Q: What does DD-r2SCAN give for an Ag substitutional in cubic diamond (carbon) (total magnetization (μB): 3 for q = 0, 2 for q = -1) (remark: the spin is unsure)?
A: The charge-state transition level (0/-1) referenced to the VBM is 3.56 eV and the charge-state transition level (0/-1) under the CBM is 2.03 eV.

Q: What does HSE06 hybrid DFT give for Rh on Ga's site in Ga3AlP4 (P-43m) (an ordered alloy) (remark: less sure for a partly filled d or f shell; a charge may not be stable)?
A: The charge-state transition level (-1/-2) referenced to the VBM is 2.02 eV and the charge-state transition level (-1/-2) under the CBM is 0.26 eV.

Task: estimate the DD-r2SCAN result for a P–P defect pair (P_Si–P_Si) in β-trisilicon tetranitride (total magnetization (μB): 0 for q = +2, 1 for q = +1) (remark: one charge is never the lowest (negative U); the pair isn't bound at some charges).
Answer: charge-state transition level (+2/+1) referenced to the VBM 4.02 eV and charge-state transition level (+2/+1) under the CBM 2.93 eV

Q: What does HSE06 hybrid DFT give for interstitial C in Zn2SnO4 (dizinc stannate) (P4_122, tetragonal) (remark: a lower state may be missing; the host's gap may be too narrow; this method missed its lab check)?
A: The charge-state transition level (+4/+2) referenced to the VBM is 2.17 eV, the charge-state transition level (+4/+2) under the CBM is 1.14 eV, the charge-state transition level (+2/0) referenced to the VBM is 3.05 eV and the charge-state transition level (+2/0) under the CBM is 0.26 eV.

Task: estimate the DD-r2SCAN result for interstitial H in theta-aluminum(III) oxide (total magnetization (μB): 1 for q = 0, 0 for q = -1) (remark: one charge is never the lowest (negative U)).
Answer: charge-state transition level (0/-1) referenced to the VBM 4.44 eV and charge-state transition level (0/-1) under the CBM 4.22 eV

Q: What does r2SCAN with HSE06 band edges give for Ta-site Pd in orthorhombic tritantalum pentanitride (4c site, 6-fold coordinated by nitrogen, average site–N distance 2.08 Å) (remark: a lower state may be missing; less sure for a partly filled d or f shell; a charge may not be stable; an unsure finite-size correction)?
A: The charge-state transition level (-3/-5) referenced to the VBM is 2.25 eV and the charge-state transition level (-3/-5) under the CBM is 0.02 eV.

Q: What does HSE06 hybrid DFT give for interstitial O in HfO2 (Pca21) (net spin 0 μB at charge +2 and 1 μB at charge +1, in a metastable form at charge +1) (remark: one charge is never the lowest (negative U))?
A: The charge-state transition level (+2/+1) referenced to the VBM is 2.06 eV and the charge-state transition level (+2/+1) under the CBM is 4.03 eV.

Q: What does HSE06 hybrid DFT give for a vacancy–Ga defect pair (V_In–Ga_In) in bixbyite diindium trioxide (at In sites with 6 O neighbors (average 2.19 Å) and 6 O neighbors (average 2.19 Å), spin moment 0 μB in the -1 charge state and 1 μB in the -2 charge state, with the -1 charge state in a metastable structure) (remark: one charge is never the lowest (negative U))?
A: The charge-state transition level (-1/-2) referenced to the VBM is 2.23 eV and the charge-state transition level (-1/-2) under the CBM is 0.38 eV.

Q: What does DD-RSH-CAM give for interstitial Ag in HfSiO4 (I41/amd) (remark: a lower state may be missing; the carriers may be the host's own; less sure for a partly filled d or f shell; a charge may not be stable; this method missed its lab check)?
A: The charge-state transition level (+3/+2) referenced to the VBM is 0.89 eV and the charge-state transition level (+3/+2) under the CBM is 8.00 eV.

Q: What does HSE06 hybrid DFT give for O on C's site next to interstitial H in 4H-SiC (P63mc) (on the hexagonal site of C, net spin 0 μB at charge +3 and 1 μB at charge +2) (remark: one charge is never the lowest (negative U); the pair isn't bound at some charges)?
A: The charge-state transition level (+3/+2) referenced to the VBM is 1.46 eV and the charge-state transition level (+3/+2) under the CBM is 1.68 eV.

Task: estimate the r2SCAN+rVV10 with HSE06 band edges result for Sb-site Li in orthorhombic diantimony triselenide (Pnma, orthorhombic) (4c site, 6-fold coordinated by selenium, average site–Se distance 2.95 Å).
Answer: charge-state transition level (0/-2) referenced to the VBM 0.37 eV and charge-state transition level (0/-2) under the CBM 1.04 eV

Q: What does DD-r2SCAN give for an O self-interstitial in hexagonal lanthanum sesquioxide (total spin moment of 0 μB in the 0 charge state and 1 μB in the -1 charge state, with a metastable structure in the -1 charge state) (remark: one charge is never the lowest (negative U); the host itself traps this carrier about as well)?
A: The charge-state transition level (0/-1) referenced to the VBM is 5.48 eV and the charge-state transition level (0/-1) under the CBM is 0.56 eV.

Q: What does G₀W₀@r2SCAN + r2SCAN+rVV10 relaxation energies give for Al-site As in ordered Ga0.5Al0.5Sb (P-4m2, tetragonal) (atomically ordered alloy) (remark: spin-orbit coupling matters here, and is left out; not converged with the cell's size; not checked against measurements)?
A: The charge-state transition level (+1/0) referenced to the VBM is 0.66 eV.

Q: What does DD-RSH-CAM give for Zn-site Ir in ordered ZnSe0.25S0.75 (P-43m, cubic) (atomically ordered alloy) (remark: spin-orbit coupling matters here, and is left out; less sure for a partly filled d or f shell; a charge may not be stable)?
A: The charge-state transition level (-1/-2) referenced to the VBM is 3.46 eV and the charge-state transition level (-1/-2) under the CBM is 0.25 eV.

Task: estimate the HSE06 hybrid DFT result for Fe on Ga's site in luzonite Ga3AlAs4 (P-43m) (an ordered alloy) (remark: less sure for a partly filled d or f shell; this method missed its lab check).
Answer: charge-state transition level (0/-1) referenced to the VBM 0.45 eV and charge-state transition level (0/-1) under the CBM 1.22 eV

Q: What does DD-r2SCAN give for a Ga–Al defect pair (Ga_Si–Al_Si) in Si (elemental silicon) (total magnetization (μB): 0 for q = 0, 1 for q = -1)?
A: The charge-state transition level (0/-1) referenced to the VBM is 0.40 eV and the charge-state transition level (0/-1) under the CBM is 0.75 eV.